Crystal & Case & Method & Remark & Thermochemical threshold E$_{th}$(0 K) [eV] \\
\hline
dissociative (e,2e) reaction of gas-phase BH$_2$(CF$_3$) leading to neutral BH(CF$_3$) and the H⁺ ion & - & ωB97M-V//ωB97X-D3(BJ) & not checked against measurements & 18.06 \\
reaction HfF(NH$_3$)(g) + e⁻ → Hf(NH$_3$)(g) + F⁻(g) & - & B2GP-PLYP-D3(BJ)//ωB97X-D3(BJ) & not checked against measurements & 3.88 \\
gas-phase ion-pair formation e⁻ + GeCl3(dmp) → GeCl2(dmp)⁺ + Cl⁻ + e⁻ & dmp: 3-dimethylaminopropyl & PBE0-D3(BJ)//ωB97X-D3(BJ) & not checked against measurements & 5.54 \\
I⁻ formation from gaseous SiF$_2$BrI by electron-induced ion-pair dissociation, leaving SiF$_2$Br⁺ & - & r2SCAN-D4//ωB97X-D3(BJ) & not checked against measurements & 8.67 \\